DFT results

BuNH2 adsorbed on amorphous SiO2 with 4.1 Si-CH3 per nm², coverage 0.69 per nm², intact by r2SCAN+rVV10 (remark: one small patch, and a learned potential made the glass) → shortest nonbonded distance from adsorbate H to surface O 2.47 Å
CrCp2 adsorbed on hydroxylated α-Al2O3(0001), with 15.3 bridging OH per nm², molecular adsorption, coverage 0.73 nm⁻² by r2SCAN+rVV10 → shortest nonbonded distance from adsorbate H to surface O 2.27 Å, largest change in Cr-C bond length on adsorption 0.029 Å
H2 adsorbed on Si(100)-(2×1) with one OH and one H per dimer, all OH on the same side of the row, molecular adsorption, coverage 0.85 nm⁻² by r2SCAN+rVV10 → shortest nonbonded distance from adsorbate H to surface O 2.54 Å, largest change in H-H bond length on adsorption 0.005 Å
H2 on Si0.5Ge0.5(100) with mixed Si–Ge dimers, OH on the Si end and H on the Ge end, on alternate sides of the row, molecular adsorption, coverage 0.82 nm⁻² by r2SCAN+rVV10 (remark: one random arrangement of the alloy) → shortest nonbonded distance from adsorbate H to surface O 2.54 Å, largest change in H-H bond length on adsorption 0.004 Å